Simulation summary

formula, symmetry, method, theoretical electronic band gap [eV]
C8H8Cl2O6, P21/c, HSE06, 3.81